Simulation summary

SiO2 (space group P41212), α-cristobalite structure, in tension along [100], other stresses relaxed / r2SCAN meta-GGA / shortest Si-O distance (among the unstrained crystal's neighbours, at the highest stress): 1.61 Å / longest Si-O distance (among the unstrained crystal's neighbours, at the highest stress): 1.83 Å